| Crystal | Case | Functional | Remark | Ionization energy (adiabatic) [eV] |
|---|---|---|---|---|
| gaseous SeCl(NiPr2) | name: chloro(diisopropylamido)selenium | PBE0-D3(BJ)//ωB97X-D3(BJ) | not checked against measurements; the ion is at best metastable | 7.68 |
| gaseous NbF4(OiPr) | name: tetrafluoro(isopropoxo)niobium | PBE0-D3(BJ)//ωB97X-D3(BJ) | not checked against measurements; the ion is at best metastable | 10.01 |